First-principles data

DFT (r2SCAN) predicts that an In atom (bonded to 6 O; 3.05 Å from the defect) at interstitial H (charge +1; as a hydroxyl; nearest metals Zn at 2.4 Å, Ga at 2.5 Å, In at 2.8 Å, In at 2.9 Å and Zn at 2.9 Å) in amorphous-phase InGaZnO4 (remark: such values missed their lab check, which had only other elements; a learned potential made the glass; includes a lasting rearrangement of the glass; the sign means little, as η is near 1) has a quadrupole coupling C_Q of ¹¹⁵In of -135 MHz and a field-gradient asymmetry η of 0.90. r2SCAN-D4//ωB97X-D3(BJ) predicts that the gas-phase dissociative ionization e⁻ + Ge(OH)(Me-amd) → Ge(OH)⁺ + Me-amd + 2 e⁻ (Me-amd: N,N'-dimethylacetamidinato) (remark: not checked against measurements) has a thermochemical threshold energy at 0 K of 10.50 eV. r2SCAN on r2SCAN+rVV10 geometries gives a surface Mg atom (bonded to 5 O, and to O of the adsorbate; level with the adsorbate-free surface's top heavy atom; one of 3 alike) beside intact adsorbed W(CO)6 on pristine MgO (100) facet (adsorbate coverage of 0.71 per nm²) a Bader charge of Mg (ground state) of 1.69 e, a Bader charge of Mg (with the core hole, counting its charge) of 2.29 e and a range of the initial-state Mg 2p3/2 shifts over the like atoms (highest less lowest) of 0.06 eV. r2SCAN+rVV10 predicts that polar orthorhombic (Pca21) Hf0.5Zr0.5O2 with B on 12.5% of the cation sites and compensating vacancies on 3.12% of the O sites (stress-free, one quasi-random Hf14Zr14B4O62 cell, uniform polarization reversal through the tetragonal structure) (remark: the tetragonal structure is no minimum here, so the path may pass by others) has a volume per cation site (at the transition state) of 33.45 Å³ and a calculated band gap (at the transition state) of 4.39 eV. ωB97M-V//PBE0-D3(BJ) gives the gas-phase reaction SiH2(NMe2)2 + H2O → SiH2(NMe2)(OH) + HNMe2 (remark: not checked against measurements) a reaction enthalpy at 298 K of -36.6 kJ/mol, a Gibbs energy of reaction at 298 K and 1 bar of -45 kJ/mol, a Gibbs energy of reaction at 500 K and 1 bar of -52 kJ/mol and a Gibbs energy of reaction at 700 K and 1 bar of -58 kJ/mol. HSE06 at r2SCAN's lattice predicts that O replacing C next to a C-on-Si antisite defect in 4H-silicon carbide (4H, q = 0, Cs symmetry) has a mean distance from C to 3 C neighbours (for the defect's C) of 1.599 Å and a mean distance from O to 3 Si neighbours (for the defect's O) of 1.837 Å. hybrid DFT (HSE06) gives wurtzite AlN in which Si replaces 8.33% of the cations and C replaces 8.33% of the anions (0 GPa, Al44Si4C4N44 quasirandom supercell, single configuration) (remark: not checked against measurements) a lattice constant a of 3.105 Å and a lattice constant c of 4.969 Å. transition-state theory on optB88-vdW//r2SCAN+rVV10 gives thiophene adsorbed on bare Ru(0001) slab (1.01 nm² supercell) (remark: not checked against measurements) a Arrhenius activation energy of molecular desorption (250 °C) of 2.39 eV, a log10 of the rate constant of molecular desorption in s⁻¹ (150 °C) of -10.2, a log10 of the rate constant of molecular desorption in s⁻¹ (250 °C) of -4.7, a log10 of the rate constant of molecular desorption in s⁻¹ (350 °C) of -1.0 and a log10 of the rate constant of molecular desorption in s⁻¹ (450 °C) of 1.6. DFT (PBEsol) gives the band of the bend of SiH bonded to three Si (2 modes per cell) at the reacting site before the step Si-H* + HfCl4 → Si-HfCl3* + HCl on H-passivated Si(100)-2×1 surface made up of H–Si–Si–H dimers (cell area 1.2 nm²) a harmonic wavenumber (intensity-weighted mean) of 582 cm-1. r2SCAN-D4//ωB97X-D3(BJ) predicts that the gas-phase dissociative electron attachment e⁻ + SnF4(PMe3) → SnF3(PMe3) + F⁻ (remark: not checked against measurements) has a thermochemical threshold energy at 0 K of 1.58 eV. PBEsol ΔSCF on HSE06 geometries gives an O atom (bonded to 2 Si at 1.65 to 1.66 Å with an angle of 145°; 1.7 Å from the defect's centre; 0.1 Å into the Si from the Si/SiO2 interface at the channel's upper face) at a Si dangling bond (backed by two Si and one O) (charge 0; spin moment 1 μB; 0.6 Å into the Si from the Si/SiO2 interface at the channel's upper face) in a stack of Si(001)/SiO2/Hf0.5Zr0.5O2 stack (remark: atoms' shifts narrowly missed their lab check; one small model of the interface; includes this model's interface dipole) an initial-state part of the O 1s shift (relative to the mean line inside the amorphous SiO2 on the channel's upper face without the defect) of 0.10 eV and a final-state (screening) part of the O 1s shift (relative to the mean line inside the amorphous SiO2 on the channel's upper face without the defect) of -1.22 eV. HSE06 on r2SCAN geometries predicts that an O atom (of a hydroxyl; neighbours Ga at 1.97 Å (which has 5 O), Ga at 2.03 Å (5 O); H at 0.976 Å; 0.98 Å from the defect) at interstitial H (charge +1; as a hydroxyl; nearest metals Ga at 2.5 Å, Ga at 2.5 Å, Ga at 2.7 Å, Ga at 2.7 Å and Ga at 2.8 Å) in amorphous In-Ga-Zn oxide (In:Ga:Zn = 1:4:1) (remark: such values missed their lab check; a learned potential made the glass) has a quadrupole coupling C_Q of ¹⁷O of -5.98 MHz and a field-gradient asymmetry η of 0.51. RPBE//r2SCAN+rVV10 gives the reaction GeH4(g) → GeH3* + H* (dissociative adsorption) at two neighbouring rebonded atoms at a step's foot (bare Ge and bare Ge) on otherwise H-passivated Si(001)-2×1 surface with rebonded SB steps (4.73 nm² surface cell) (remark: not checked against measurements) an adsorption energy before reaction (negative if bound) of -0.06 eV and a reaction energy (from the separated reactants to the product) of -1.59 eV. r2SCAN on r2SCAN+rVV10 geometries gives reacted HfCp2Me2 (split into C11H13Hf (on O) and CH3 (on Mo)) on half-monolayer (2×1) phase of O in triply coordinated sites on Mo(110) (adsorbate coverage of 0.89 per nm²) (remark: other products may be lower) a work function with the adsorbate of 3.84 eV. PBEsol on HSE06 geometries gives Sn on Ga's site with added H (charge +2; 3.1 Å into the amorphous InGaZnO4 from the interface; nearest its centre are O at 1.0 Å, H at 1.4 Å and Sn at 1.4 Å) in a stack of amorphous SiO2/amorphous InGaZnO4 heterostructure (remark: atoms' shifts narrowly missed their lab check; one small model of the interface) an initial-state O 1s binding-energy shift caused by the defect (one atom 1.0 Å from the defect's centre) of 0.69 eV, an initial-state O 1s binding-energy shift caused by the defect (one atom 2.1 Å from the defect's centre) of 0.89 eV, an initial-state O 1s binding-energy shift caused by the defect (one atom 2.3 Å from the defect's centre) of 1.69 eV, an initial-state O 1s binding-energy shift caused by the defect (one atom 2.7 Å from the defect's centre) of 0.88 eV, an initial-state Ga 2p binding-energy shift caused by the defect (one atom 2.7 Å from the defect's centre) of 0.47 eV and an initial-state In 3d binding-energy shift caused by the defect (one atom 3.1 Å from the defect's centre) of 0.63 eV. LAK on r2SCAN geometries predicts that an O atom (bonded to 1 In and 3 Zn; 2.75 Å from the defect) at an O vacancy holding two H (charge 0; as two H on metals; the missing O was bonded to 1 In and 3 Zn; nearest metals Zn at 2.0 Å, Zn at 2.1 Å, In at 2.4 Å, Zn at 2.6 Å and Zn at 2.6 Å) in amorphous In-Zn-O with In:Zn = 1:5 (remark: such values missed their lab check; a learned potential made the glass) has a quadrupole coupling C_Q of ¹⁷O of 2.75 MHz.